| Formula | Space group | System | Functional | Remark | Result |
|---|---|---|---|---|---|
| zinc-blende GaP | F-43m | O on P's site next to a vacancy of Ga, charge 0, C3v symmetry | PBEsol at r2SCAN's lattice | - | O–Ga separation averaged over 3 neighbours of the defect's oxygen atom (64-site supercell, single-k-point sampling) 1.991 Å |
| aqueous H3PO4 etching of the Si–O bond of Si(OH)3-OC(O)CH3 (cluster model of deposited SiO2) | - | microsolvated by 3 extra waters, 1 mol/L etchant, associative route | LC-ωPBE-D3(BJ)/SMD//B3LYP-D4 | this method missed its lab check | Gibbs energy of activation at 25 °C taken as the largest increase from the reactants or any preceding minimum 39.5 kJ mol⁻¹; log10 of the pseudo-first-order Eyring rate constant per bond in s⁻¹ at 25 °C and 1 mol/L etchant 5.9 |
| amorphous In-Ga-Zn oxide (In:Ga:Zn = 4:1:1) | - | Zn atom (neighbours O at 1.92, 2.06 and 2.13 Å; H at 1.56 Å; nearest metal Ga at 2.93 Å; 1.56 Å from the defect) at interstitial H (charge -1; as H on metal; nearest metals Zn at 1.6 Å, In at 2.4 Å, Ga at 2.9 Å, In at 3.0 Å and In at 3.0 Å) | LAK on r2SCAN geometries | such values missed their lab check; a learned potential made the glass; usually not the lowest form at this charge | ⁶⁷Zn quadrupolar coupling constant C_Q -39.2 MHz; quadrupolar asymmetry 0.42 |
| Si | Fd-3m | W on Si's site at the perfect screw dislocation, Burgers vector 1/2⟨110⟩, line along ⟨110⟩, core structure: glide set, reconstructed with a double period, one defect per 15.4 Å of line | HSE06 on r2SCAN geometries | not checked against measurements | thermodynamically stable defect charge state at the core, midgap Fermi level 0.00 e; stable q (bulk site, EF − EV = Eg/2) 0.00 e; Fermi level above the bulk VBM at which the defect at the core changes between charge states 0 and -1 0.91 eV; (0/-1) transition level above the bulk valence band maximum for the defect in bulk material 1.11 eV |
| α-Ga2O3 | R-3c | Re on Ga's site | r2SCAN with HSE06 band edges | a further charge may be stable | max. stable charge state q 4 e; lowest stable charge state 0.00 e |
| bixbyite indium(III) oxide | - | N_i defect, charge state +2, total spin 1/2, approximate point group C1 | PBEsol on HSE06 geometries | - | net unpaired spin on all indium atoms combined 0.04 electrons; net unpaired spin on all nitrogen atoms combined 0.58 electrons; net unpaired spin on all oxygen atoms combined 0.38 electrons |
| bixbyite yttria | - | Zr_Y–H_i, charge -1, spin 1/2, on the Y site with 6 O at a mean 2.28 Å, about C1 symmetry, nucleus: O with 4 Y at 2.24 to 2.31 Å, 4.08 Å from the atom with the most spin | r2SCAN on HSE06 geometries | in a test radical the isotropic part was over 25% off the all-electron value | ¹⁷O hyperfine coupling (Axx + Ayy + Azz)/3 -11.2 MHz; anisotropic ¹⁷O hyperfine coupling constant b (A∥ = a + 2b) -2.60 MHz |
| 180° (100) wall between ferroelectric domains of Pca21 orthorhombic Hf0.5Zr0.5O2 | - | with the tetragonal pattern kept and the polar layers shifted by half a cell, cations ordered in planes that alternate along a | HSE06 on r2SCAN+rVV10 geometries | not checked against measurements; no true barrier, as the top lies below an end in this method | Eb for whole-wall migration by one step, oxygen staying within its cation tetrahedron -3.3 mJ/m² |
| Sn(NMe2)4 adsorbed on bare θ-TaN(0001), ending in Ta | - | molecular adsorption, coverage 1.12 nm⁻² | r2SCAN+rVV10 | this method missed its lab check; the surface is metastable, as it has a lower form; at best metastable, as a reacted form is lower in r2SCAN+rVV10 | adsorption energy (negative if bound) -1.30 eV |
| TiN(001)/a-HfO2/TiN(001) stack with an interstitial B | - | 1.3 Å from the outermost atomic plane of the electrode at interface 1, 8.6×10¹³ cm⁻² | DFT (r2SCAN) | one site in one model; not checked against measurements | formation energy at the electrode's Fermi level (against α-rhombohedral B) 1.81 eV |
| 2H-WS2 (P63/mmc) with Cl on 1.56% of the S sites (5.7×10²⁰ cm⁻³) | - | bulk layered crystal, periodic array of neutral dopants, at the undoped r2SCAN+rVV10 lattice, site symmetry m, no spin-orbit coupling | r2SCAN on r2SCAN+rVV10 geometries | not checked against measurements; another form is close in energy, and other methods may prefer it; other states lie between the host-like edges | computed change in the gap between the host-like VBM and CBM on doping -0.020 eV |
| amorphous indium gallium oxide with an atomic In:Ga ratio of 2:1 | - | O atom (of those within 4 Å) whose 1s level changes most at an O vacancy (charge +2) | HSE06 ΔSCF on r2SCAN geometries | not checked against measurements; a learned potential made the glass; some sites aren't minima in HSE06; some sites include a lasting rearrangement of the glass | 1σ width of the O 1s core-level shift (CLS) distribution for 35 sites 0.44 eV |